Calculated properties

DFT-HSE06 predicts that the ordered Mg₀.₂Hg₀.₈Se(100) surface in I4̄m2 (6.5 Å film) has a calculated smallest direct gap of 1.437 eV. HSE03 gives the ordered Mg₀.₂Zn₀.₈S₀.₆Te₀.₄(112̄0) surface in R3m (6.0 Å film) a calculated smallest direct gap of 2.890 eV.